Simulation summary

Formula, Theory, Remark, Nearest-neighbor Cr distance at the lowest-energy site [angstrom], "Adatom height at the lowest-energy site, relative to the outermost atom of the clean surface [angstrom]", Bader charge at the most stable site [e], Magnitude of the Hirshfeld atomic spin population N↑ − N↓ of the adatom at the minimum-energy site [Bohr magnetons]
single Mo adatom on the Cu(100) surface alloy with 25 at.% Cr in the outermost layer, DFT-PBEsol, functionals disagree on its spin; the added element's arrangement is assumed, 1.89, 1.36, 0.23, 0.46